Computed values

Formula, Space group, Theory, Result
Sn2PaNa3Se6, "C2/m, no. 12", r²SCAN+rVV10 shifted to the HSE06 gap, refractive index at 589 nm (perpendicular to the ab plane) 2.74; refractive index at 589 nm (along a) 3.45; refractive index at 589 nm (along b) 3.45
FeLi3HP2O8, "P-1, no. 2", r²SCAN+U shifted to the HSE06 gap, refractive index at 589 nm (at 19° from c) 1.65; refractive index at 589 nm (at 35° from a) 1.67; refractive index at 589 nm (at 55° from a) 1.71
PbH2F14As2, "P-1, no. 2", r²SCAN+rVV10 shifted to the HSE06 gap, refractive index at 589 nm (at 8° from c) 1.46; refractive index at 589 nm (at 26° from a) 1.46; refractive index at 589 nm (at 43° from b) 1.48
U3RaK4O12, "R-3m, no. 166", r²SCAN shifted to the HSE06 gap, refractive index at 589 nm (across c) 1.97; refractive index at 589 nm (along c) 1.94
Np2ScLi3Se6, "C2/m, no. 12", r²SCAN shifted to the HSE06 gap, refractive index at 589 nm (nearly perpendicular to the ab plane) 2.60; refractive index at 589 nm (along b) 3.29; refractive index at 589 nm (at 8° from a) 3.25
VCs2F6, "Immm, no. 71", r²SCAN+U shifted to the HSE06 gap, refractive index at 589 nm (along a) 1.53; refractive index at 589 nm (along b) 1.53; refractive index at 589 nm (along c) 1.51
Nb2PmCs3O8, "P-3m1, no. 164", r²SCAN shifted to the HSE06 gap, refractive index at 589 nm (across c) 1.82; refractive index at 589 nm (along c) 1.85
ordered SnI1.75Br0.25, "P3m1, no. 156", r²SCAN+rVV10 shifted to the HSE06 gap, refractive index at 589 nm (across c) 2.90; refractive index at 589 nm (along c) 2.81
Fe2Cs3F9, "P63/mmc, no. 194", r²SCAN+U shifted to the HSE06 gap, refractive index at 589 nm (across c) 1.55; refractive index at 589 nm (along c) 1.53
PuTaO4, P2/c, r²SCAN shifted to the HSE06 gap, refractive index at 589 nm (at 14° from c) 2.09; refractive index at 589 nm (along b) 2.16; refractive index at 589 nm (at 21° from a) 2.27
C13H20O6S, P-1, r²SCAN+rVV10 shifted to the HSE06 gap, refractive index at 589 nm (nearly perpendicular to the bc plane) 1.62; refractive index at 589 nm (at 21° from b) 1.66; refractive index at 589 nm (at 15° from c) 1.68
LiPr2(CN2)2F3, C2/c, r²SCAN shifted to the HSE06 gap, refractive index at 589 nm (at 9° from c) 1.75; refractive index at 589 nm (along b) 1.81; refractive index at 589 nm (nearly perpendicular to the bc plane) 2.26
ordered Rb0.5K1.5CrO4, "P-3m1, no. 164", r²SCAN shifted to the HSE06 gap, refractive index at 589 nm (across c) 1.82; refractive index at 589 nm (along c) 1.85
K2SrCd2S4, C2/m, r²SCAN+rVV10 shifted to the HSE06 gap, refractive index at 589 nm (at 12° from c) 2.16; refractive index at 589 nm (along b) 2.19; refractive index at 589 nm (at 32° from a) 2.21
ordered Na2.5Li0.5NiCO7P, "Pm, no. 6", r²SCAN+U shifted to the HSE06 gap, refractive index at 589 nm (along b) 1.56; refractive index at 589 nm (at 13° from a) 1.61; refractive index at 589 nm (at 10° from c) 1.65
Mg2Te3, C2/c, r²SCAN+rVV10 shifted to the HSE06 gap, refractive index at 589 nm (at 25° from c) 2.93; refractive index at 589 nm (at 38° from a) 4.52; refractive index at 589 nm (along b) 4.98